Simulation summary

Crystal & Space group & System & Theory & Remark & Result \\
\hline
the gas-phase dissociation CuCp(C2H4) → Cu(C2H4) + Cp & - & - & ωB97M-V//ωB97X-D3(BJ) & not checked against measurements & ΔE$_{diss}$(0 K) 3.78 eV \\
O-site vacancy at the (010)-plane 180° domain wall in Pca2₁ orthorhombic Hf$_{0.5}$Zr$_{0.5}$O$_{2}$ & - & tetragonal distortion in phase across the boundary, polar layers not offset, cation planes alternating along the c axis, net charge +2, defect at nonpolar parent coordinates (0.25, 0.25, 0.25), O site of coordination number 4, 53 Å² of boundary per defect, boundary motion with O confined to its cation tetrahedron & r2SCAN+rVV10 & not checked against measurements & pristine-wall migration barrier for the same area of wall 0.141 eV \\
2H-molybdenum disulphide & - & Y substituting for Mo & G0W0@r2SCAN + r2SCAN+rVV10 relaxation energies & less sure for a partly filled d or f shell; the carriers may be the host's own; a doubtful quasiparticle; not converged with the cell's size; not checked against measurements & E(0/-1) - E$_{VBM}$ 0.17 eV \\
gaseous AlCl2(dmp) & - & name: dichloro(3-dimethylaminopropyl)aluminium & binary-encounter-Bethe (BEB) theory on Hartree-Fock orbitals with an ωB97M-V threshold & not checked against measurements & total electron-impact ionization cross section at 70 eV 23.3 Å²; total electron-impact ionization cross section at 100 eV 22.6 Å²; total electron-impact ionization cross section at 200 eV 17.7 Å²; total electron-impact ionization cross section at 500 eV 10.3 Å²; total electron-impact ionization cross section at 1000 eV 6.22 Å² \\
an isolated pair of neutral He and Ti atoms & - & lowest electronic state found, classical scattering by the repulsive part of the potential, He striking Ti at rest, by laboratory energy & scalar-relativistic r2SCAN & not checked against measurements & nuclear stopping cross section per target atom at a projectile energy of 108 eV 19.3 eV Å²; nuclear stopping cross section per target atom at a projectile energy of 325 eV 26.7 eV Å²; nuclear stopping cross section per target atom at a projectile energy of 1084 eV 33.2 eV Å²; nuclear stopping cross section per target atom at a projectile energy of 3251 eV 31.2 eV Å² \\
gas-phase reaction Sc(tBu)3 → ScH(tBu)2 + Me2C=CH2 & - & - & ωB97M(2)//PBE0-D3(BJ) & not checked against measurements; the saddle lies below the separated products & one-step activation enthalpy at 298 K 71.7 kJ/mol \\
amorphous form of In$_{2}$O$_{3}$ & - & In atom (bonded to 6 O; to 5 O without the defect; 3.91 Å from the defect) at interstitial H (charge -1; as a hydroxyl; nearest metals In at 2.2 Å, In at 2.4 Å, In at 2.5 Å, In at 3.0 Å and In at 3.4 Å) & r2SCAN meta-GGA & such values missed their lab check, which had only other elements; a learned potential made the glass; it may ionize in a larger cell; metals trap two of the electrons, and in HSE06 such forms are almost never as stable as charge +1 & C_Q(¹¹⁵In) 305 MHz; electric field gradient asymmetry parameter 0.48 \\
gas-phase reaction P(OEt)3 + H2O → P(OH)(OEt)2 + EtOH & - & - & CCSD(T)//PBE0-D3(BJ) & not checked against measurements & ΔH(298 K) of reaction 12.9 kJ/mol \\
clean silver (111) surface & - & ordered monolayer of the carboxylic acid C9H18O2 (R-COOH → RCOO* + ½ H2, R = octyl), 4.63 molecules/nm², 1 per cell & rev-vdW-DF2 & this kind of calculation missed its lab check; such tilts were far too large & tail tilt angle θ from the surface normal 38 ° \\
TiN (titanium mononitride) & Fm$\bar{3}$m, no. 225 & bound Cl–vacancy pair, with the vacancy on the N site,, Cl coordination: 6 Ti + 12 N, vacancy E$_{f}$ included, Cl ref.: HCl with H$_{2}$ evolved, N ref.: pure element & r2SCAN+rVV10 on rescaled r2SCAN geometries & not checked against measurements & E$_{sol}$ (no ZPE) 5.46 eV; solution energy including r2SCAN zero-point energy 5.48 eV \\
formation of Ga(CH$_{2}$)(CH$_{3}$)$_{2}$ and H$_{2}$ from Ga(CH$_{3}$)$_{3}$ and a free H atom via gas-phase abstraction & - & - & r2SCAN-D4//ωB97X-D3(BJ) & the same calculation in ωB97M-V missed its lab check on activation energies & enthalpy of activation at 298 K (doublet pathway, from separated reactants) 2.3 kJ/mol \\
amorphous indium gallium zinc oxide with an atomic ratio of In:Ga:Zn = 3:1:2 & - & O atom (bonded to 2 In and 2 Zn; to 2 In and 1 Zn without the defect; 3.93 Å from the defect) at interstitial H (charge +1; as a hydroxyl; nearest metals Zn at 2.3 Å, Zn at 2.3 Å, In at 2.6 Å, In at 2.9 Å and In at 3.0 Å) & r2SCAN meta-GGA & not checked against measurements; a learned potential made the glass; without the cell's charged background, about 0.2 eV higher per unit of positive charge; with the core hole its sign may differ & initial-state O 1s core-level binding energy shift relative to the O average in the defect-free film 0.42 eV; O 1s binding energy shift in the initial-state approximation, relative to the same atom without the defect 0.39 eV \\
Al$_{5}$W & P6$_{3}$22, no. 182 & native Al interstitial & r2SCAN meta-GGA & not checked against measurements & effective E$_{f}$ of the defect in stoichiometric material at 300 °C 4.70 eV \\
A-lanthana & - & Al substituting for La, lowest formation energy configuration for each q & HSE06 hybrid DFT & the supercell may bias an open shell's anisotropy; unreliable, as a carrier is only weakly bound; not checked against measurements & change in defect formation energy at -1.5% volumetric strain under hydrostatic deformation, charge state -1, Fermi level at the VBM -24 meV; change in defect formation energy at +1.5% volumetric strain under hydrostatic deformation, charge state -1, Fermi level at the VBM -4 meV; ΔE$_{form}$ (-2% biaxial strain, (001) plane, q = -1, E$_{F}$ at VBM) -432 meV; ΔE$_{form}$ (+2% biaxial strain, (001) plane, q = -1, E$_{F}$ at VBM) 163 meV; strain-induced shift in formation energy for the lowest-energy defect orientation, uniaxial stress along [100], -1% strain, q = -1, E$_{F}$ = E$_{VBM}$ -71 meV; strain-induced shift in formation energy for the lowest-energy defect orientation, uniaxial stress along [100], +1% strain, q = -1, E$_{F}$ = E$_{VBM}$ -5 meV \\
gas-phase dissociation SiCl2(NHMe2)⁺ → SiCl(NHMe2) + Cl⁺ & - & - & ωB97M-V//ωB97X-D3(BJ) & not checked against measurements & 0 K dissociation energy 9.99 eV \\
gaseous MoHCl3(PMe3)2 & - & - & ωB97M-V//PBE0-D3(BJ) & - & E(BS singlet) − E(triplet) 23.6 kJ/mol \\
H$_{2}$S on bare θ-TaN(0001) with an Ta outermost layer & - & coverage 1.12 per nm², reacted: split into S (on Ta) and 2 × H (on Ta), 2 S-H bonds opened & r2SCAN+rVV10 & this method missed its lab check; the surface is metastable, as it has a lower form; other products may be lower & reactive adsorption energy E$_{ads}$ vs. gas-phase adsorbate (more negative = stronger binding) -6.86 eV \\
gaseous Ir(OMe)2 & - & name: dimethoxoiridium & B2GP-PLYP-D3(BJ)//ωB97X-D3(BJ) & a ground state's spin is unsure & electronic energy of the quartet relative to the doublet 0.30 eV \\
aqueous half-reaction [Co(NH3)6]³⁺ + e⁻ ⇌ [Co(NH3)6]²⁺ & - & - & r2SCAN-D4/SMD//B3LYP-D4 with 12 explicit outer waters & the method's mean absolute error on like measurements is 0.30 V; a structure keeps a stray imaginary mode & E° vs SHE -0.47 V \\
Si(CH$_{3}$)(OH)$_{2}$–OSi(OH)$_{3}$ + HF (aqueous Si–O cleavage, low-k organosilicate cluster model) & - & 3 additional explicit water molecules, 1 M etchant, associative pathway, not the lowest path found & ωB97M-V/C-PCM//B3LYP-D4 & this method missed its lab check & maximum Gibbs energy rise from the reactants or any minimum to a later transition state at 25 °C 83.8 kJ/mol \\
AlH$_{2}$–N(CH$_{3}$)$_{3}$ bond cleavage in adsorbed AlH$_{2}$(N(CH$_{3}$)$_{3}$), leaving AlH$_{2}$* and N(CH$_{3}$)$_{3}$*, on the Al/Ni-terminated (110) surface of NiAl & - & - & harmonic transition-state theory on rev-vdW-DF2 & this method missed its lab check on barriers & decadic logarithm of the forward rate coefficient in s⁻¹ at 200 °C 6.6; decadic logarithm of the forward rate coefficient in s⁻¹ at 300 °C 7.8; decadic logarithm of the forward rate coefficient in s⁻¹ at 400 °C 8.7; log₁₀(k_−1/s⁻¹), reverse step, per site with θ = 1 for each reacting adsorbate, T = 300 °C 8.6 \\
H-terminated Si(001)-(2×1) with nonrebonded SB steps & - & reaction Si2H6(g) + H* → Si2H5* + H2(g) (exchange with a surface group; the molecule's Si atom gives one of its own H atoms to the leaving group, and takes the surface's) at a surface Si atom at a step's edge, 4.73 nm² surface cell & RPBE//r2SCAN+rVV10 & not checked against measurements & pre-reaction adsorption energy, negative when bound 0.23 eV; reaction energy from separated reactants to separated products 0.39 eV; reaction energy ΔE, separated reactants → adsorbed products (before desorption) 0.38 eV; energy of desorption of the gaseous product 0.00 eV \\
C15 ZrMo$_{2}$ & - & J ⟂ [110] within the (001) surface plane, single crystal, Fuchs-Sondheimer-type diffuse surfaces with p = 0 & r2SCAN + a Boltzmann size-effect model & not checked against measurements; its bulk resistivity comes from a calculation that missed its lab check & ρ$_{film}$ (5 nm, 295 K) 24.1 μΩ cm; ρ$_{film}$ (10 nm, 295 K) 18.8 μΩ cm; ρ$_{film}$ (20 nm, 295 K) 15.8 μΩ cm \\
single Sb atom on free-standing graphene with a C monovacancy whose 3 edge atoms are substituted by N & - & saddle-point geometry for through-sheet diffusion & r2SCAN+rVV10 & - & magnitude of z relative to the sheet midplane 0.09 Å; Bader charge on the Sb atom 1.95 e; μ_Sb (Hirshfeld) 0.00 μB; net magnetic moment (spin) 0 μB; distance of closest approach between Sb and N atoms 1.99 Å; distance of closest approach between Sb and C atoms 2.00 Å \\